Computed values

Q: What does DFT-r2SCAN give for Al,Ti-codoped polar orthorhombic (Pca2_1) Hf0.5Zr0.5O2 with Al on 12.5% and Ti on 6.25% of the cation sites and compensating vacancies on 3.12% of the O sites (stress-free, one quasi-random Hf13Zr13Al4Ti2O62 cell, single domain, axis 1 the long one and 3 along the polarization as counted from fluorite) (remark: not checked against measurements; the polar phase is strongly distorted; a more distorted form of the stress-free polar phase is lower)?
A: The C11 is 213 GPa, the C22 is 324 GPa, the C33 is 289 GPa, the C23 is 103 GPa, the C13 is 26 GPa and the C12 is 91 GPa.